{"compound": "H interstitial in a metal–insulator–metal stack of amorphous HfO2 with Pt(111) electrodes", "system": "located in the electrode at a distance of 3.0 Å from interface #1, areal concentration 9.9×10¹³ cm⁻²", "method": "DFT (r2SCAN)", "remark": "one site in one model; not checked against measurements", "formation energy at the electrode's Fermi level (against H2 molecules) [eV]": 0.40}
{"compound": "F substituting for O in a TiN(001)/monoclinic ZrO2(010)/TiN(001) stack carrying 5.5 extra O atoms per nm²", "system": "in the m-ZrO2 dielectric, 4.6 Å from the terminating plane of the electrode at interface 1, first shell of 3 Zr, density per area 9.2×10¹³ cm⁻²", "method": "DFT (r2SCAN)", "remark": "one site in one model; not checked against measurements", "formation energy at the electrode's Fermi level (against F2 molecules and O2 molecules) [eV]": -0.58}
{"compound": "Al_Ti substitution in the TiN(001)/amorphous Ta2O5/TiN(001) sandwich containing 5.2 extra O per nm²", "system": "interface 1, first electrode layer from the oxide, 5 nitrogen and 1 oxygen neighbours, N = 8.6×10¹³ cm⁻²", "method": "DFT-PBEsol", "remark": "one site in one model; not checked against measurements", "formation energy at the electrode's Fermi level (against fcc Al and hcp Ti) [eV]": 1.82}
{"compound": "N on O's site in a stack of monoclinic HfO2(001) between TaC(001) electrodes", "system": "2.1 Å from the electrode's outer plane at interface 1, at a site bonded to 2 Hf + 1 Ta, 7.5×10¹³ per cm²", "method": "DFT (r2SCAN)", "remark": "one site in one model; not checked against measurements", "formation energy at the electrode's Fermi level (against N2 molecules and O2 molecules) [eV]": 3.05}
{"compound": "Cl on O's site in a stack of amorphous Al2O3 between Mo(110) electrodes with 6.2 more O per nm²", "system": "N = 8.9×10¹³ cm⁻², a-Al2O3 site coordinated to 3 Al, 8.7 Å from the electrode's outermost plane at interface 1", "method": "DFT (r2SCAN)", "remark": "one site in one model; includes a wider rearrangement of the stack; a lone defect's would differ; not checked against measurements", "formation energy at the electrode's Fermi level (against Cl2 molecules and O2 molecules) [eV]": 4.37}
{"compound": "La replacing Hf in amorphous HfO2 between ruthenium (0001) electrodes", "system": "interface 1, 2.6 Å from the electrode's outermost plane, site bonded to 5 O and 3 Ru, 10.5×10¹³ /cm²", "method": "LAK", "remark": "one site in one model; includes a wider rearrangement of the stack; far spins add noise; not checked against measurements", "formation energy at the electrode's Fermi level (against double hcp La and hcp Hf) [eV]": -0.12}
{"compound": "substitutional F_O in the a-Al2O3-based stack between TaN(001) electrodes, O excess 4.8 nm⁻²", "system": "interface 1, 2.1 Å from the electrode's outermost plane, site bonded to 2 Al and 1 Ta, 8.0×10¹³ /cm²", "method": "DFT (r2SCAN)", "remark": "one site in one model; not checked against measurements", "formation energy at the electrode's Fermi level (against F2 molecules and O2 molecules) [eV]": -0.24}
{"compound": "an O vacancy in a stack of amorphous SiO2 between TiN(001) electrodes with 1.7 more O per nm²", "system": "2.0 Å from the electrode's outer plane at interface 1, at a site bonded to 2 Si + 1 Ti, 8.6×10¹³ per cm²", "method": "LAK", "remark": "one site in one model; not checked against measurements", "formation energy at the electrode's Fermi level (against O2 molecules) [eV]": 5.59, "scavenging energy to move this site's O into the electrode (negative if favourable) (on an inner site of the electrode's N, which is pushed towards the interface or into it) [eV]": 3.40, "scavenging energy to move this site's O into the electrode (negative if favourable) (in a vacancy of N that the electrode already has) [eV]": 1.07, "energy to move this site's O to the nearer interface (negative if favourable) [eV]": 1.60}
{"compound": "C on O's site in a stack of amorphous SiO2 between W(110) electrodes with 1.8 more O per nm²", "system": "1.2 Å from the electrode's outer plane at interface 1, at a site bonded to 1 Si + 2 W, 8.8×10¹³ per cm²", "method": "hybrid DFT (HSE06)", "remark": "one site in one model; not checked against measurements", "formation energy at the electrode's Fermi level (against graphite and O2 molecules) [eV]": 3.55}
{"compound": "an O vacancy in a stack of amorphous HfO2 and amorphous SiO2 between TiN(001) electrodes with 1.7 more O per nm²", "system": "2.1 Å from the electrode's outer plane at interface 1 (with the amorphous HfO2), at a site bonded to 2 Hf + 1 Ti, 8.6×10¹³ per cm²", "method": "DFT-PBEsol", "remark": "one site in one model; the defect moves or rebonds away from this site; not checked against measurements", "formation energy at the electrode's Fermi level (against O2 molecules) [eV]": 5.94, "scavenging energy to move this site's O into the electrode (negative if favourable) (between the electrode's inner atoms) [eV]": 7.49, "scavenging energy to move this site's O into the electrode (negative if favourable) (in a vacancy of N that the electrode already has) [eV]": 1.70, "energy to move this site's O to the nearer interface (negative if favourable) [eV]": 1.85}
{"compound": "La_Si substitution in the Mo(110)/amorphous SiO2/Mo(110) sandwich containing 1.8 extra O per nm²", "system": "N = 8.9×10¹³ cm⁻², a-SiO2 site coordinated to 4 O, 7.2 Å from the electrode's outermost plane at interface 1", "method": "DFT (r2SCAN)", "remark": "one site in one model; includes a wider rearrangement of the stack; not checked against measurements", "formation energy at the electrode's Fermi level (against double hcp La and Si) [eV]": -1.31}
{"compound": "interstitial H in a stack of orthorhombic Hf0.5Zr0.5O2 between TiN(111) electrodes with 5.6 more O per nm²", "system": "interface 1, 2.5 Å from the electrode's surface plane, 6.3×10¹³ /cm²", "method": "DFT-PBEsol", "remark": "one site in one model; not checked against measurements", "formation energy at the electrode's Fermi level (against H2 molecules) [eV]": 0.17}
{"compound": "Al on W's site in a stack of orthorhombic Hf0.5Zr0.5O2 between W(001) electrodes", "system": "interface 1, first electrode layer from the oxide, 2 hafnium and 8 tungsten neighbours, N = 7.5×10¹³ cm⁻²", "method": "DFT (r2SCAN)", "remark": "one site in one model; not checked against measurements", "formation energy at the electrode's Fermi level (against fcc Al and bcc W) [eV]": -1.03}
{"compound": "O vacancy in amorphous Al2O3 stack with Ru(0001) electrodes", "system": "interface 1, 2.1 Å from the electrode's outermost plane, site bonded to 2 Al and 1 Ru, 10.5×10¹³ /cm²", "method": "hybrid DFT (HSE06)", "remark": "one site in one model; run without spin; not checked against measurements", "formation energy at the electrode's Fermi level (against O2 molecules) [eV]": 3.60, "scavenging energy to move this site's O into the electrode (negative if favourable) (between the electrode's inner atoms) [eV]": 4.70, "energy to move this site's O to the nearer interface (negative if favourable) [eV]": 0.57}
{"compound": "Nb_Si substitution in the Ru(0001)/amorphous SiO2/Ru(0001) sandwich containing 1.1 extra O per nm²", "system": "z = 2.5 Å from the electrode's outer plane, interface 1, 4 O coordination, 10.5×10¹³ cm⁻²", "method": "LAK", "remark": "one site in one model; not checked against measurements", "formation energy at the electrode's Fermi level (against bcc Nb and Si) [eV]": -0.02}
{"compound": "O vacancy in amorphous ZrO2 stack with Pt(111) electrodes", "system": "N = 9.9×10¹³ cm⁻², a-ZrO2 site coordinated to 3 Zr, 3.9 Å from the electrode's outermost plane at interface 1", "method": "LAK", "remark": "one site in one model; includes another atom's leaving its site; includes a wider rearrangement of the stack; run without spin; not checked against measurements", "formation energy at the electrode's Fermi level (against O2 molecules) [eV]": 2.43, "scavenging energy to move this site's O into the electrode (negative if favourable) (between the electrode's inner atoms) [eV]": 3.33, "energy to move this site's O to the nearer interface (negative if favourable) [eV]": 1.10}